First-principles data

HgVO3 (P-1)
functional: LDA+U
remark: doubtful
mean electron effective mass: 1.30 electron masses

trigonal Ca6SO2Cl6 (P-31m)
functional: PBEsol+D3
mean electron effective mass: 0.75 electron masses

orthorhombic YTaN2O (Pmc21)
functional: r2SCAN meta-GGA
mean electron effective mass: 0.61 electron masses

Cs3TaS2Se2 (Fmm2)
functional: DFT (PBEsol)
mean electron effective mass: 0.94 electron masses

triclinic magnesium zinc lead sulfide MgZnPb6S8 (P-1)
functional: r2SCAN meta-GGA
remark: doubtful
mean electron effective mass: 0.28 electron masses

monoclinic CsRbH2Br2Cl2 (C2)
functional: SCAN+rVV10
mean electron effective mass: 0.40 electron masses

ZnGa2PoTe3 (Cm)
functional: r2SCAN meta-GGA
remark: doubtful
mean electron effective mass: 0.10 electron masses

orthorhombic Cs4Pb2Cl4I3Br (Amm2)
functional: LAK
mean electron effective mass: 0.36 electron masses

orthorhombic HMgOF (Pmn21)
functional: r2SCAN meta-GGA
mean electron effective mass: 0.47 electron masses

tetragonal lithium copper aluminum selenide LiCuAl2Se4 (I-42m)
functional: r2SCAN meta-GGA
mean electron effective mass: 0.21 electron masses

triclinic Sn3Se2S4 (P-1), atomically thin sheet, 2 layers
functional: r2SCAN+D3(BJ)
remark: doubtful
mean electron effective mass: 0.36 electron masses

tetragonal K2HgGeSe4 (I-42m)
functional: DFT (PBEsol)
mean electron effective mass: 0.41 electron masses

rhombohedral magnesium aluminum selenide MgAl2Se4 (R-3m), atomically thin sheet, 2 layers
functional: r2SCAN+D4
mean electron effective mass: 0.18 electron masses

trigonal Li6Sn2SiF18 (P3)
functional: r2SCAN meta-GGA
mean electron effective mass: 0.97 electron masses

RhTeBr (C2/m), sheet, 3 layers
functional: HISS+SOC
mean electron effective mass: 0.36 electron masses

trigonal GaPbIO6 (P312)
functional: optPBE-vdW
mean electron effective mass: 0.48 electron masses

monoclinic CdPSe2S (C2/m), atomically thin sheet, 1 layer
functional: rVV10
mean electron effective mass: 0.20 electron masses

Li4CuNBr2 (Immm)
functional: WC
mean electron effective mass: 0.37 electron masses

orthorhombic Zn3TeSe2 (I212121)
functional: mBJ
mean electron effective mass: 0.15 electron masses

Pb2CdSe2Te (P-3m1)
functional: LAK
remark: doubtful
mean electron effective mass: 0.19 electron masses

orthorhombic Rb2SbF5 (Cmcm)
functional: DFT (PBEsol)
mean electron effective mass: 1.06 electron masses

monoclinic SrGe2I6 (C2/m)
functional: DFT-LDA
mean electron effective mass: 0.45 electron masses

tetragonal BiSb7O4S8 (I4mm)
functional: r2SCAN+D3(BJ)
remark: doubtful: the gap is so narrow that the bands may be inverted
mean electron effective mass: 0.24 electron masses

monoclinic P4Se3S3 (P21)
functional: rev-vdW-DF2
remark: doubtful: it relaxed to a cell whose proportions differ from the given one's by over 8%
mean electron effective mass: 0.98 electron masses